Simulation summary

## MgAl10O16 (R3m)
HSE06 results
formation energy: -3.11 eV per atom

## Ni<sub>6</sub>GaSi (P4/mmm, #123)
r2SCAN results
formation energy: -0.36 eV per atom

## ErIrSi (Pnma)
r2SCAN results
formation energy: -1.19 eV per atom

## Mg<sub>2</sub>CdS<sub>3</sub> (Fdd2, #43)
r²SCAN+rVV10 results
formation energy: -1.36 eV per atom

## NaGeP (P6<sub>3</sub>mc, #186)
r²SCAN+rVV10 results
formation energy: -0.37 eV per atom

## chalcopyrite CuBSe<sub>2</sub> (I-42d, #122), no spin
r²SCAN+rVV10 results
formation energy: -0.19 eV per atom

## LaAsTe (Pnma, #62)
r²SCAN+rVV10 results
formation energy: -1.52 eV per atom

## La<sub>5</sub>N<sub>4</sub>F (Immm, #71)
r2SCAN results
formation energy: -1.86 eV per atom

## α-Co<sub>2</sub>P<sub>2</sub>O<sub>7</sub>
r²SCAN+U results
formation energy: -2.13 eV per atom

## ThTi2O6 (C2/m)
HSE06 results
formation energy: -3.49 eV per atom
measured: formation enthalpy = -3095 kJ/mol (brannerite, drop solution calorimetry)

## AgAu<sub>3</sub>In<sub>4</sub>Te<sub>8</sub> (P1, #1)
r²SCAN+rVV10 results
formation energy: -0.26 eV per atom

## CaHI (P4/nmm, #129)
r²SCAN+rVV10 results
formation energy: -1.30 eV per atom

## Li12Pa3WSe16 (P1)
r2SCAN results
formation energy: -1.36 eV per atom

## RbCu<sub>2</sub>TaSe<sub>4</sub> (Ama2, #40)
r2SCAN results
formation energy: -0.89 eV per atom

## Hg<sub>4</sub>CdTeSe<sub>4</sub> (I-4m2, #119)
HSE06 results
formation energy: -0.39 eV per atom

## MnGaAl<sub>2</sub> (P4<sub>2</sub>/mnm, #136)
r2SCAN results
formation energy: -0.14 eV per atom

## MgCl<sub>4</sub> (R-3m, #166)
r²SCAN+rVV10 results
formation energy: -1.38 eV per atom

## Co<sub>3</sub>Sn<sub>2</sub> (R-3m, #166)
r2SCAN results
formation energy: 0.11 eV per atom
measured: Co3Sn2 (NiAs type, P63/mmc): formation enthalpy = -56.4 kJ/mol, or -0.117 eV/atom (298 K)

## Fe<sub>6</sub>GeSi (P4/mmm, #123)
r2SCAN results
formation energy: -0.11 eV per atom

## La<sub>2</sub>CuAl (P2<sub>1</sub>/m, #11)
r2SCAN results
formation energy: -0.29 eV per atom

## CuAsTe (Pnma, #62)
r2SCAN results
formation energy: -0.07 eV per atom

## AgPS (I-4, #82)
r²SCAN+rVV10 results
formation energy: -0.11 eV per atom

## Cu<sub>2</sub>MgSnTe<sub>4</sub> (I-42m, #121)
r²SCAN+rVV10 results
formation energy: -0.36 eV per atom

## Ti3P-type Ta<sub>3</sub>Si
r²SCAN+rVV10 results
formation energy: -0.49 eV per atom
measured: formation enthalpy = -37 kcal/mol, or -0.401 eV/atom (298 K)

## LiBO2 (I-42d)
r2SCAN results
formation energy: -2.56 eV per atom
measured: LiBO2 (monoclinic, P21/c): formation enthalpy = -1019.2 kJ/mol (298 K)

## HfRuSb (F-43m)
r2SCAN results
formation energy: -0.60 eV per atom

## Y<sub>3</sub>GaO (Cmcm, #63)
r2SCAN results
formation energy: -1.58 eV per atom

## Hf<sub>2</sub>Al<sub>5</sub>Ge (P4/mmm, #123)
r2SCAN results
formation energy: -0.42 eV per atom

## Zr<sub>27</sub>SbTe<sub>26</sub> (P-6m2, #187), no spin
r2SCAN results
formation energy: -1.03 eV per atom

## LaAl3Ge3 (R-3)
r²SCAN+rVV10 results
formation energy: -0.37 eV per atom

## Nb<sub>10</sub>Ge<sub>6</sub>C (P-31m, #162)
r2SCAN results
formation energy: -0.61 eV per atom

## SrNiGe (Pnma, #62)
r2SCAN results
formation energy: -0.55 eV per atom